First-principles data

GGA-PBEsol gives the mercury zinc selenide HgZnSe<sub>2</sub> in #156 (uniaxial [0001] strain of +1%) (remark: without LO-TO splitting) a highest optical phonon frequency at Γ of 203 cm⁻¹.